Calculated properties

At the r2SCAN level, CaMg (Pm-3m) shows a volume of 31.3 Å³ per atom.